Calculated properties

[optB88-vdW//rev-vdW-DF2] loss of one F atom from adsorbed SiCl₃F to the Co/Si-terminated CoSi₂(110) surface, leaving SiCl₃* and F* (remark: not checked against measurements): energy change of the surface reaction, each species adsorbed on its own = -0.54 eV
[HSE06-D3(BJ)//r²SCAN+rVV10] OH-terminated 4H-SiC(0001) (one OH per surface Si), reaction O-H* + SiH3(NiPr2) → O-SiH3* + HNiPr2 (first ligand exchange), 0.98 nm² simulation cell (remark: not checked against measurements; on the hexagonally stacked one of this polytype's two terraces; the by-product is still bonded): reaction energy from separated reactants to adsorbed products, before desorption = -0.37 eV
[r²SCAN+rVV10] (110)-oriented AlAs surface, otherwise free of adsorbates, reaction PH2* → PH* + H* (decomposition of an adsorbed fragment; the group's H moves to a surface Al atom that is two bonds from its site, and its P atom bonds to a surface As atom that is three or more bonds from its site) at two bonded surface atoms (Al-PH2 and As-H), computational cell spanning 1.36 nm^2 (remark: not checked against measurements): reaction energy = 0.72 eV, reaction energy (to the product, at the best site found) = 0.42 eV
[RPBE//rev-vdW-DF2] the reaction cyclo[CH(SiCl2)CHCHCHCH]* → cyclo[CH(SiCl)CHCHCHCH]* + Cl* on Si-terminated HfSi(210) (axes b < c < a) (remark: not checked against measurements): energy change of the surface reaction, each species adsorbed on its own = -0.55 eV